According to r²SCAN+rVV10 with HSE06 band edges, the YMg(110) (Pm3̄m)/BN(110) (F4̄3m) contact (remark: this method failed a lab check: a barrier's change between two metals on one substrate) has a Schottky barrier to the conduction band of 2.48 eV and a Schottky barrier to the valence band of 3.31 eV. At the r²SCAN+rVV10 level, P-3m1 Ba5Nb4O15(0001) on P-3m1 La2O3(0001) shows a work of interfacial separation of 0.712 J/m2, a d_min (film–substrate) of 2.51 Å and an interface dipole potential step ΔV of -1.20 eV.